{"compound": "a-Si3N4 surface bearing 4.3 NH2 groups and 4.3 NH groups per nm²", "system": "reaction N-H* + CCTBA → N-Co2(CO)6(C6H10·H)* (with further changes of bonds; CCTBA = dicobalt hexacarbonyl tert-butylacetylene), 1.16 nm² supercell", "method": "r²SCAN+rVV10", "remark": "one patch of a glass that a learned potential made; the slab has a lower form", "q_Bader of the reacting N atom at the transition state [e]": -1.60, "q_Bader of the reacting H atom at the transition state [e]": 0.29, "q_Bader of the reacting C atom at the transition state [e]": -0.29, "q_Bader of the reacting Co atom at the transition state [e]": 0.84}
{"compound": "bare noncrystalline HfO2", "system": "reaction [C6H6N]* + Ru(tmm)(CO)3 → [C6H6N]Ru(tmm)(CO)2* + CO (Ru(tmm)(CO)3 = tricarbonyl(trimethylenemethane)ruthenium) at a full inhibitor layer of aniline (bound by aniline → C6H6N* + H*; 1.7 per nm²), 1.19 nm² supercell", "method": "r²SCAN+rVV10", "remark": "an unconfirmed saddle; one patch of a glass that a learned potential made", "q_Bader of the reacting N atom at the transition state [e]": -1.31, "q_Bader of the reacting Ru atom at the transition state [e]": 0.85, "q_Bader of the reacting C atom at the transition state [e]": 1.11}